crystal & symmetry & system & theory & remark & result \\
\hline
a-AlN & - & one H2 molecule, at the minimum-energy site of one simulation cell, centre 2.36 Å from the closest atom of the guest-free glass, closest contact H···N = 2.20 Å & r2SCAN+rVV10 & not checked against measurements; a learned potential made the glass; for the intact gas, which may also react with the glass & E_sol (vs. free gas, < 0 if bound) 0.63 eV; solution-energy zero-point correction ΔE_ZPE 0.17 eV \\
Co & P63/mmc & N trapped at a vacancy, ferromagnetic, N next to 5 Co, including the vacancy's formation, N taken from NH3 with release of H2 & r2SCAN on rescaled RPBE geometries & not checked against measurements; this functional tends to overestimate metals' moments & solution energy E_sol excluding zero-point energy 3.03 eV; E_sol incl. RPBE ZPE 2.61 eV \\
Ru atom inserted into amorphous Hf₂Si₂O₅N₂ & - & -1 charge state, Fermi level at the middle of the gap, averaged over supercells using the most stable site in each & HSE06 on r2SCAN geometries & not checked against measurements; a learned potential made the glass & solution energy relative to a free Ru atom -1.95 eV \\
K atom inserted into amorphous Ga₂O₃ & - & +1 charge state, Fermi level at the middle of the gap, averaged over supercells using the most stable site in each & PBEsol on r2SCAN geometries & not checked against measurements; a learned potential made the glass & solution energy relative to bulk K -3.01 eV; solution energy relative to a free K atom -3.93 eV \\
purple gold (AuAl₂) & Fm-3m & H at a vacancy trap on the Au sublattice, Au vacancy creation plus H insertion beside 4 Al, chemical potentials set by H₂ gas and pure gold & r²SCAN & not checked against measurements & solution energy E_sol excluding zero-point energy 3.20 eV; ZPE-corrected solution energy 3.16 eV \\
pentatitanium trisilicide (Ti₅Si₃) & P6₃/mcm & substitutional Pt on the Ti site (PtTi), most stable of the symmetry-inequivalent sites, chemical-potential limits from the pure elements or the onset of spontaneous vacancies, other compounds neglected & PBEsol on r2SCAN geometries & not checked against measurements; a lower electronic state may exist & Pt impurity formation energy in the Ti-rich limit, referenced to bulk Pt 0.33 eV; Pt impurity formation energy in the Si-rich limit, referenced to bulk Pt -1.02 eV \\
an extra Cu atom in amorphous Hf2Si2O5N2 & - & charge 0, mean over cells' lowest sites & r2SCAN+rVV10 on r2SCAN geometries & not checked against measurements; a learned potential made the glass; charge or spin leaves the guest in some cells & solution energy relative to bulk Cu 1.86 eV; solution energy relative to a free Cu atom -2.27 eV \\
molybdenum disilicide (MoSi₂) & I4/mmm & substitutional Ta on the Mo site (TaMo) & PBEsol on r2SCAN geometries & not checked against measurements; may not be converged with the cell's size & solution energy of Ta relative to bulk Ta and bulk Mo 0.38 eV \\
cobalt aluminide (CoAl) & Pm-3m & interstitial Cl (Clᵢ), Cl absorbed from Cl₂ gas into its preferred site, coordinated to 4 Co and 2 Al & PBEsol on rescaled r2SCAN geometries & not checked against measurements; run without spin, though r2SCAN would give the crystal moments; the small cell strains the interstitial, raising its energy & solution energy E_sol excluding zero-point energy 6.71 eV; solution energy E_sol with r²SCAN ZPE 6.77 eV \\
AlTa₂C & P6₃/mmc & substitutional Cu on the Ta site (CuTa) & RPBE on r2SCAN geometries & not checked against measurements & solution energy of Cu relative to bulk Cu and bulk Ta 2.52 eV \\
amorphous Si3N4 & - & one Ne atom, at one cell's lowest site, centred 2.59 Å from the nearest atom of the undisturbed glass, closest contact Ne to N 2.63 Å & r2SCAN+rVV10 & not checked against measurements; a learned potential made the glass & E_sol (vs. free gas, < 0 if bound) 0.13 eV; solution-energy zero-point correction ΔE_ZPE 0.03 eV \\
SiO₂ (amorphous, ordinary density, from bond switching) & - & one CO molecule, lowest-energy site in one cell, centered 3.03 Å from the nearest atom of the pristine glass, shortest O–O contact 2.96 Å & r2SCAN on r2SCAN+rVV10 geometries & not checked against measurements; the glass is a bond-switching model & E_sol (vs. free gas, < 0 if bound) -0.06 eV \\